DFT results

- gamma-VH$_{2}$ [#225]: DFT-PBE mean density of states in a window of roughly ±0.2 eV centred on E$_{F}$ 0.480 states/eV per atom, average Fermi velocity 3.403 10⁵ m/s
- Cu$_{2}$CaGe$_{2}$ [#139]: DFT-PBE mean density of states in a window of roughly ±0.2 eV centred on E$_{F}$ 0.318 states/eV per atom